Calculated properties

crystal  symmetry  method  net magnetic moment [μB/atom]
Ti4N3  R-3m  r²SCAN  0.00